Computed values

With r2SCAN+rVV10, we obtain for vacancy-compensated Ca-doped Hf0.5Zr0.5O2 in the antipolar Pbca structure, 3.12% Ca on cation sites, 1.56% V_O on O sites (film constrained in plane to the (001) net of the polar phase, biaxially strained by 0%, own lowest-energy orientation, alloy modeled by one Zr16Hf15CaO63 SQS) an effective number of nearest neighbors of Ca of 6.0, a mean interatomic distance from Ca to its bonded neighbors of 2.306 Å, an effective number of nearest neighbors of Hf of 6.7, a mean interatomic distance from Hf to its bonded neighbors of 2.131 Å, an effective number of nearest neighbors of Zr of 6.7 and a mean interatomic distance from Zr to its bonded neighbors of 2.150 Å.
Calculations on Ca-doped polar orthorhombic ZrO2 (Pca2₁) with Ca on 3.12% of cation sites and charge-compensating vacancies on 1.56% of O sites (film constrained in plane to the (111) net of the polar phase, biaxially strained by -2%, own lowest-energy orientation, alloy modeled by one Zr31CaO63 SQS) with r2SCAN+rVV10 yield an effective number of nearest neighbors of Ca of 6.0, a mean interatomic distance from Ca to its bonded neighbors of 2.286 Å, an effective number of nearest neighbors of Zr of 6.7, a mean interatomic distance from Zr to its bonded neighbors of 2.130 Å, an effective number of nearest neighbors of O of 3.4 and a mean interatomic distance from O to its bonded neighbors of 2.131 Å.
Calculations on vacancy-compensated Ca-doped HfO2 in the antipolar Pbca structure, 3.12% Ca on cation sites, 1.56% V_O on O sites (film constrained in plane to the (001) net of the polar phase, biaxially strained by 0%, own lowest-energy orientation, alloy modeled by one Hf31CaO63 SQS) with r2SCAN+rVV10 yield an effective number of nearest neighbors of Ca of 6.0, a mean interatomic distance from Ca to its bonded neighbors of 2.302 Å, an effective number of nearest neighbors of Hf of 6.7, a mean interatomic distance from Hf to its bonded neighbors of 2.133 Å, an effective number of nearest neighbors of O of 3.4 and a mean interatomic distance from O to its bonded neighbors of 2.134 Å.